Calculated properties

- Ga2AlP2Sb (P3m1): MACE-MPA-0 (machine-learned potential) formation energy per atom -0.3 eV/atom
- trigonal PtOS (P3m1): DFT (PBEsol) (remark: doubtful: it includes the strain energy of another functional's geometry) formation energy per atom -0.4 eV/atom
- trigonal Y₃C₂I (P-3m1): DFT (PBE) formation energy per atom -0.7 eV/atom
- monoclinic GaHgS₂Cl (P2/m): DFT (PBE) formation energy per atom -0.3 eV/atom